DFT results

## regular Si-O bond near the a-SiO2/a-InGaZnO4 interface, 0.4 Å into the amorphous InGaZnO4 from interface 1, total charge 0, reaction: Si-O + H2 → Si-H + H-O
r²SCAN + harmonic transition-state theory results
remark: one path at one site in one model; only H's modes are counted; no tunnelling; not checked against measurements
forward H/D kinetic isotope effect at 125 °C: 1.9
forward H/D kinetic isotope effect at 400 °C: 2.0
deuterium kinetic isotope effect (k_H/k_D) for the backward reaction at 125 °C: 3.2
deuterium kinetic isotope effect (k_H/k_D) for the backward reaction at 400 °C: 2.2

## O dangling bond (backed by one Si) near the interface of SiO2 on the polar faces of 4H-SiC, 3.3 Å into the amorphous SiO2 from interface 1, the Si face, (0001), of 4H-SiC against SiO2, total charge 0, reaction: O-H + H′2 → O-H′ + HH′
r²SCAN + harmonic transition-state theory results
remark: one path at one site in one model; only H's modes are counted; no tunnelling; the same calculation in HSE06 missed its lab check
forward H/D kinetic isotope effect at 125 °C: 1.4
forward H/D kinetic isotope effect at 400 °C: 1.7
deuterium kinetic isotope effect (k_H/k_D) for the backward reaction at 125 °C: 1.4
deuterium kinetic isotope effect (k_H/k_D) for the backward reaction at 400 °C: 1.7

## O-vacancy defect near the interface of an amorphous HfO2 film on amorphous InGaZn4O7, 0.9 Å into the amorphous InGaZn4O7 from interface 2, total charge +1, reaction: H in the O vacancy → the vacancy + H on a nearby anion
r²SCAN + harmonic transition-state theory results
remark: one path at one site in one model; an end point may not be fully relaxed; only H's modes are counted; no tunnelling; not checked against measurements
forward H/D kinetic isotope effect at 125 °C: 1.9
forward H/D kinetic isotope effect at 400 °C: 1.6
deuterium kinetic isotope effect (k_H/k_D) for the backward reaction at 125 °C: 5.0
deuterium kinetic isotope effect (k_H/k_D) for the backward reaction at 400 °C: 2.7

## regular Al-O bond near the interface of Al2O3 on Ge(001), 0.9 Å into the amorphous Al2O3 from interface 1, the upper (001) face of Ge against Al2O3, total charge 0, reaction: Al-O + H2 → Al-H + H-O
r²SCAN + harmonic transition-state theory results
remark: one path at one site in one model; only H's modes are counted, with one too many at the saddle; no tunnelling; not checked against measurements
forward H/D kinetic isotope effect at 125 °C: 1.1
forward H/D kinetic isotope effect at 400 °C: 1.3

## a regular O atom near the interface of amorphous HfO2 on amorphous InGa3Zn2O8, 3.0 Å into the amorphous HfO2 from interface 2, total charge +1, reaction: O-H → H on another O, sought towards the channel's middle
r²SCAN + harmonic transition-state theory results
remark: one path at one site in one model; only H's modes are counted; no tunnelling; not checked against measurements
forward H/D kinetic isotope effect at 125 °C: 3.5
forward H/D kinetic isotope effect at 400 °C: 2.3
deuterium kinetic isotope effect (k_H/k_D) for the backward reaction at 125 °C: 3.6
deuterium kinetic isotope effect (k_H/k_D) for the backward reaction at 400 °C: 2.4

## a regular In-O bond near the interface of amorphous Al2O3 on amorphous InGaZn4O7, 2.0 Å into the amorphous InGaZn4O7 from interface 2, total charge 0, reaction: In-O + H2 → In-H + H-O
r²SCAN + harmonic transition-state theory results
remark: one path at one site in one model; only H's modes are counted; no tunnelling; not checked against measurements
forward H/D kinetic isotope effect at 125 °C: 1.9
forward H/D kinetic isotope effect at 400 °C: 1.8
deuterium kinetic isotope effect (k_H/k_D) for the backward reaction at 125 °C: 2.6
deuterium kinetic isotope effect (k_H/k_D) for the backward reaction at 400 °C: 1.9

## regular O atom near the a-Al2O3/a-InGaZnO4 interface, 0.7 Å into the amorphous InGaZnO4 from interface 2, total charge +1, reaction: O-H → H on another O, sought towards the channel's middle
r²SCAN + harmonic transition-state theory results
remark: one path at one site in one model; only H's modes are counted; no tunnelling; not checked against measurements
forward H/D kinetic isotope effect at 125 °C: 3.7
forward H/D kinetic isotope effect at 400 °C: 2.4

## a Ga dangling bond (backed by three N) near the interface of SiO2 on the polar faces of GaN, 0.7 Å into the GaN from interface 1, the Ga face, (0001), of GaN against SiO2, total charge 0, reaction: Ga• + H2O → Ga-OH + H
r²SCAN + harmonic transition-state theory results
remark: one path at one site in one model; the released atom ends up bonded, not free; more than one step, with one saddle converged; only H's modes are counted, with one too many at the saddle; no tunnelling; not checked against measurements
forward H/D kinetic isotope effect at 125 °C: 3.2
forward H/D kinetic isotope effect at 400 °C: 1.7

## O-vacancy defect near the interface of an amorphous HfO2 film on amorphous In3GaZn2O8, 1.4 Å into the amorphous HfO2 from interface 2, total charge +2, reaction: H in the O vacancy + H on a nearby anion → the vacancy + H2
r²SCAN + harmonic transition-state theory results
remark: one path at one site in one model; the H2 is bound to the site; an end point may not be fully relaxed; may include a change elsewhere in the stack; the path dips below its start; only H's modes are counted; no tunnelling; not checked against measurements
forward H/D kinetic isotope effect at 125 °C: 2.7
forward H/D kinetic isotope effect at 400 °C: 2.0

## regular Si-O bond near the interface of monoclinic HfO2(001) on amorphous SiO2, 0.6 Å into the amorphous SiO2 from interface 1, total charge 0, reaction: Si-O + H2 → Si-H + H-O
r²SCAN + harmonic transition-state theory results
remark: one path at one site in one model; the bonds that change differ from those named; may include a change elsewhere in the stack; more than one step, with one saddle converged; only H's modes are counted, with one too many at the saddle; no tunnelling; not checked against measurements
forward H/D kinetic isotope effect at 125 °C: 0.4
forward H/D kinetic isotope effect at 400 °C: 0.8
deuterium kinetic isotope effect (k_H/k_D) for the backward reaction at 125 °C: 1.2
deuterium kinetic isotope effect (k_H/k_D) for the backward reaction at 400 °C: 1.1

## Si DB with Si_2O backbonding near the interface of Hf0.5Zr0.5O2/SiO2/Si(001), 0.6 Å into the Si from interface 1, the upper (001) face of Si against SiO2, total charge 0, reaction: Si• + H2 → Si-H + H
r²SCAN + harmonic transition-state theory results
remark: one path at one site in one model; the released atom ends up bonded, not free; only H's modes are counted; no tunnelling; the same calculation in HSE06 missed its lab check
forward H/D kinetic isotope effect at 125 °C: 4.7
forward H/D kinetic isotope effect at 400 °C: 2.9
deuterium kinetic isotope effect (k_H/k_D) for the backward reaction at 125 °C: 3.6
deuterium kinetic isotope effect (k_H/k_D) for the backward reaction at 400 °C: 2.2

## Si(001) surface covered with Si2N2O, Si dangling bond (backed by three Si, a centre of the Pb family) near the interface, 0.8 Å into the Si from interface 1, total charge 0, reaction: Si-H + HF → Si-F + H2
r²SCAN + harmonic transition-state theory results
remark: one path at one site in one model; an end point may not be fully relaxed; only H's modes are counted, with one too many at the saddle; no tunnelling; not checked against measurements
forward H/D kinetic isotope effect at 125 °C: 1.7
forward H/D kinetic isotope effect at 400 °C: 1.2
deuterium kinetic isotope effect (k_H/k_D) for the backward reaction at 125 °C: 1.1
deuterium kinetic isotope effect (k_H/k_D) for the backward reaction at 400 °C: 1.0

## As dangling bond (backed by two Ga and one As) near the interface of Al2O3 on As-terminated GaAs(001), 1.2 Å into the GaAs from interface 1, the upper As-terminated (001) face of GaAs against Al2O3, total charge 0, reaction: As• + H2 → As-H + H
r²SCAN + harmonic transition-state theory results
remark: one path at one site in one model; a route with other bond changes is lower; the released atom ends up bonded, not free; only H's modes are counted; no tunnelling; not checked against measurements
forward H/D kinetic isotope effect at 125 °C: 3.5
forward H/D kinetic isotope effect at 400 °C: 2.5
deuterium kinetic isotope effect (k_H/k_D) for the backward reaction at 125 °C: 2.3
deuterium kinetic isotope effect (k_H/k_D) for the backward reaction at 400 °C: 1.8

## regular Al-O bond near the a-Al2O3/a-InGa3Zn2O8 interface, 1.9 Å into the amorphous Al2O3 from interface 1, total charge 0, reaction: Al-O + H2 → Al-H + H-O
r²SCAN + harmonic transition-state theory results
remark: one path at one site in one model; the bonds that change differ from those named; only H's modes are counted, with one too many at the saddle; no tunnelling; not checked against measurements
forward H/D kinetic isotope effect at 125 °C: 2.0
forward H/D kinetic isotope effect at 400 °C: 1.6

## an O vacancy near the interface of Al2O3 on GaN(0001), 0.8 Å into the amorphous Al2O3 from interface 1, the Ga face, (0001), of GaN against Al2O3, total charge 0, reaction: the O vacancy + H2 → 2 H on its cations
r²SCAN + harmonic transition-state theory results
remark: one path at one site in one model; only H's modes are counted; no tunnelling; not checked against measurements
forward H/D kinetic isotope effect at 125 °C: 3.7
forward H/D kinetic isotope effect at 400 °C: 2.6
deuterium kinetic isotope effect (k_H/k_D) for the backward reaction at 125 °C: 2.4
deuterium kinetic isotope effect (k_H/k_D) for the backward reaction at 400 °C: 1.8

## O vacancy near the amorphous-Al2O3/bixbyite-In2O3(001) interface, 0.1 Å into the bixbyite In2O3 from interface 2, total charge 0, reaction: the O vacancy + H2 → 2 H on its cations
r²SCAN + harmonic transition-state theory results
remark: one path at one site in one model; may include a change elsewhere in the stack; more than one step, with one saddle converged; only H's modes are counted; no tunnelling; not checked against measurements
forward H/D kinetic isotope effect at 125 °C: 4.4
forward H/D kinetic isotope effect at 400 °C: 2.7
deuterium kinetic isotope effect (k_H/k_D) for the backward reaction at 125 °C: 2.1
deuterium kinetic isotope effect (k_H/k_D) for the backward reaction at 400 °C: 1.7

## an As dangling bond (backed by one As, one Ga and one In) near the interface of Al2O3 on As-terminated In0.5Ga0.5As(001), 1.3 Å into the In0.5Ga0.5As from interface 1, the upper As-terminated (001) face of In0.5Ga0.5As against Al2O3, total charge 0, reaction: As-H → bare As + H in a nearby bond
r²SCAN + harmonic transition-state theory results
remark: one path at one site in one model; the bonds that change differ from those named; a higher saddle may be missing; only H's modes are counted, with one too many at the saddle; no tunnelling; not checked against measurements
forward H/D kinetic isotope effect at 125 °C: 1.1
forward H/D kinetic isotope effect at 400 °C: 1.0
deuterium kinetic isotope effect (k_H/k_D) for the backward reaction at 125 °C: 1.1
deuterium kinetic isotope effect (k_H/k_D) for the backward reaction at 400 °C: 1.0

## a Si dangling bond (backed by two Si and one O) near the interface of HfO2/SiO2 on Si(001), 0.5 Å into the Si from interface 4, the lower (001) face of Si against SiO2, total charge 0, reaction: Si-H → bare Si + H in a nearby bond
r²SCAN + harmonic transition-state theory results
remark: one path at one site in one model; the bonds that change differ from those named; only H's modes are counted; no tunnelling; the same calculation in HSE06 missed its lab check
forward H/D kinetic isotope effect at 125 °C: 1.8
forward H/D kinetic isotope effect at 400 °C: 1.6
deuterium kinetic isotope effect (k_H/k_D) for the backward reaction at 125 °C: 1.9
deuterium kinetic isotope effect (k_H/k_D) for the backward reaction at 400 °C: 1.6

## N dangling bond (backed by two Si) near the interface of Si3N4 on the polar faces of GaN, 2.4 Å into the amorphous Si3N4 from interface 2, the N face, (000-1), of GaN against Si3N4, total charge +1, reaction: N-H + H on an anion → bare N + H2
r²SCAN + harmonic transition-state theory results
remark: one path at one site in one model; a lower spin state wasn't relaxed; only H's modes are counted; no tunnelling; not checked against measurements
forward H/D kinetic isotope effect at 125 °C: 14.2
forward H/D kinetic isotope effect at 400 °C: 4.5
deuterium kinetic isotope effect (k_H/k_D) for the backward reaction at 125 °C: 3.1
deuterium kinetic isotope effect (k_H/k_D) for the backward reaction at 400 °C: 2.3

## N dangling bond (backed by two Si) near the interface of Si3N4 on the polar faces of Al0.25Ga0.75N, 3.3 Å into the amorphous Si3N4 from interface 1, the metal face, (0001), of Al0.25Ga0.75N against Si3N4, total charge 0, reaction: N• + H2 → N-H + H
r²SCAN + harmonic transition-state theory results
remark: one path at one site in one model; only H's modes are counted; no tunnelling; not checked against measurements
forward H/D kinetic isotope effect at 125 °C: 3.5
forward H/D kinetic isotope effect at 400 °C: 2.4
deuterium kinetic isotope effect (k_H/k_D) for the backward reaction at 125 °C: 2.5
deuterium kinetic isotope effect (k_H/k_D) for the backward reaction at 400 °C: 2.0

## O_3≡Si• defect near the SiO2/Si(001) interface (model 2), 2.6 Å into the amorphous SiO2 from interface 1, total charge 0, reaction: Si-H + HF → Si-F + H2
r²SCAN + harmonic transition-state theory results
remark: one path at one site in one model; only H's modes are counted; no tunnelling; not checked against measurements
forward H/D kinetic isotope effect at 125 °C: 3.5
forward H/D kinetic isotope effect at 400 °C: 2.4
deuterium kinetic isotope effect (k_H/k_D) for the backward reaction at 125 °C: 1.5
deuterium kinetic isotope effect (k_H/k_D) for the backward reaction at 400 °C: 1.7

## a Si dangling bond (backed by three Si) near the interface of Al2O3 on Si(001), 0.9 Å into the Si from interface 1, the upper (001) face of Si against Al2O3, total charge 0, reaction: Si-H → bare Si + H in a nearby bond
r²SCAN + harmonic transition-state theory results
remark: one path at one site in one model; only H's modes are counted; no tunnelling; the same calculation in HSE06 missed its lab check
forward H/D kinetic isotope effect at 125 °C: 2.0
forward H/D kinetic isotope effect at 400 °C: 1.7

## near-interface Si dangling bond with three O back-bonds at SiO2/Si-strained Si0.75Ge0.25(110), 4.3 Å into the amorphous SiO2 from interface 2, total charge +1, reaction: Si-H + H on an anion → bare Si + H2
r²SCAN + harmonic transition-state theory results
remark: one path at one site in one model; only H's modes are counted; no tunnelling; the same calculation in HSE06 missed its lab check
forward H/D kinetic isotope effect at 125 °C: 3.7
forward H/D kinetic isotope effect at 400 °C: 2.3
deuterium kinetic isotope effect (k_H/k_D) for the backward reaction at 125 °C: 1.9
deuterium kinetic isotope effect (k_H/k_D) for the backward reaction at 400 °C: 1.8

## an N dangling bond (backed by three Ga) near the interface of Al2SiO5 on GaN(0001), 1.0 Å into the GaN from interface 2, the N face, (000-1), of GaN against Al2SiO5, total charge 0, reaction: N• + H2 → N-H + H
r²SCAN + harmonic transition-state theory results
remark: one path at one site in one model; only H's modes are counted; no tunnelling; not checked against measurements
forward H/D kinetic isotope effect at 125 °C: 2.6
forward H/D kinetic isotope effect at 400 °C: 2.1
deuterium kinetic isotope effect (k_H/k_D) for the backward reaction at 125 °C: 2.0
deuterium kinetic isotope effect (k_H/k_D) for the backward reaction at 400 °C: 1.7

## silicon dangling bond back-bonded to one silicon and two germanium atoms near the interface of HfO2/SiO2 on Si0.75Ge0.25(001) biaxially strained to match silicon, 0.6 Å into the Si0.75Ge0.25 from interface 4, the lower (001) face of Si0.75Ge0.25 against SiO2, total charge 0, reaction: Si• + H2O → Si-OH + H
r²SCAN + harmonic transition-state theory results
remark: one path at one site in one model; the released atom ends up bonded, not free; may include a change elsewhere in the stack; only H's modes are counted; no tunnelling; not checked against measurements
forward H/D kinetic isotope effect at 125 °C: 6.9
forward H/D kinetic isotope effect at 400 °C: 3.1
deuterium kinetic isotope effect (k_H/k_D) for the backward reaction at 125 °C: 3.0
deuterium kinetic isotope effect (k_H/k_D) for the backward reaction at 400 °C: 2.0

## threefold-coordinated Si atom with one dangling bond and three Si neighbours, near the interface between HfO2 and Si(001), 0.7 Å into the Si from interface 2, the lower (001) face of Si against HfO2, total charge +1, reaction: Si-H + H on an anion → bare Si + H2
r²SCAN + harmonic transition-state theory results
remark: one path at one site in one model; may include a change elsewhere in the stack; only H's modes are counted, with one too many at the saddle; no tunnelling; the same calculation in HSE06 missed its lab check
forward H/D kinetic isotope effect at 125 °C: 2.2
forward H/D kinetic isotope effect at 400 °C: 1.4

## regular O atom near the a-Al2O3/a-In3GaZn2O8 interface, 0.4 Å into the amorphous Al2O3 from interface 2, total charge +1, reaction: O-H → H on another O, sought towards the channel's middle
r²SCAN + harmonic transition-state theory results
remark: one path at one site in one model; only H's modes are counted; no tunnelling; not checked against measurements
forward H/D kinetic isotope effect at 125 °C: 4.0
forward H/D kinetic isotope effect at 400 °C: 2.4
deuterium kinetic isotope effect (k_H/k_D) for the backward reaction at 125 °C: 4.0
deuterium kinetic isotope effect (k_H/k_D) for the backward reaction at 400 °C: 2.4

## regular O atom near the a-HfO2/a-InGaZnO4 interface, 5.6 Å into the amorphous HfO2 from interface 2, total charge +1, reaction: among the atoms of O-H, a step that breaks O-H and forms Zn-O, Hf-O, Hf-H and O-H
r²SCAN + harmonic transition-state theory results
remark: one path at one site in one model; a more direct path may be much lower; only H's modes are counted; no tunnelling; not checked against measurements
forward H/D kinetic isotope effect at 125 °C: 3.6
forward H/D kinetic isotope effect at 400 °C: 2.3
deuterium kinetic isotope effect (k_H/k_D) for the backward reaction at 125 °C: 3.3
deuterium kinetic isotope effect (k_H/k_D) for the backward reaction at 400 °C: 2.2

## an O vacancy near the interface of amorphous HfO2 on amorphous In2O3, 0.6 Å into the amorphous In2O3 from interface 1, total charge +2, reaction: H in the O vacancy + H on a nearby anion → the vacancy + H2
r²SCAN + harmonic transition-state theory results
remark: one path at one site in one model; the reactants have a lower arrangement; only H's modes are counted; no tunnelling; not checked against measurements
forward H/D kinetic isotope effect at 125 °C: 2.7
forward H/D kinetic isotope effect at 400 °C: 2.0

## V_O near the a-Al2O3/β-Ga2O3(-201) interface, 1.1 Å into the amorphous Al2O3 from interface 1, total charge 0, reaction: the O vacancy + H2 → 2 H on its cations
r²SCAN + harmonic transition-state theory results
remark: one path at one site in one model; only H's modes are counted; no tunnelling; not checked against measurements
forward H/D kinetic isotope effect at 125 °C: 2.0
forward H/D kinetic isotope effect at 400 °C: 1.8
deuterium kinetic isotope effect (k_H/k_D) for the backward reaction at 125 °C: 1.4
deuterium kinetic isotope effect (k_H/k_D) for the backward reaction at 400 °C: 1.3

## O vacancy near the interface of amorphous HfO2 on monolayer WS2, 6.1 Å into the amorphous HfO2 from interface 1, total charge +1, reaction: H in the O vacancy → the vacancy + H on a nearby anion
r²SCAN+rVV10 + harmonic transition-state theory results
remark: one path at one site in one model; only H's modes are counted, with one too many at the saddle; no tunnelling; not checked against measurements
forward H/D kinetic isotope effect at 125 °C: 1.1
forward H/D kinetic isotope effect at 400 °C: 1.0
deuterium kinetic isotope effect (k_H/k_D) for the backward reaction at 125 °C: 2.6
deuterium kinetic isotope effect (k_H/k_D) for the backward reaction at 400 °C: 1.7

## dangling bond of N3≡Ga• type near the SiO2 interface with both polar faces of Al0.25Ga0.75N, 0.6 Å into the Al0.25Ga0.75N from interface 1, the metal face, (0001), of Al0.25Ga0.75N against SiO2, total charge +1, reaction: Ga-H + H on an anion → bare Ga + H2
r²SCAN + harmonic transition-state theory results
remark: one path at one site in one model; the reactants have a lower arrangement; only H's modes are counted, with one too many at the saddle; no tunnelling; not checked against measurements
forward H/D kinetic isotope effect at 125 °C: 2.0
forward H/D kinetic isotope effect at 400 °C: 1.4